Calculated properties

crystal, symmetry, method, net magnetic moment μ [μB/atom]
CoBi2CrO6, P-1, r2SCAN meta-GGA, 0.40
Cu2USr2S5, "C2/m, no. 12", DFT (PBEsol), 0.20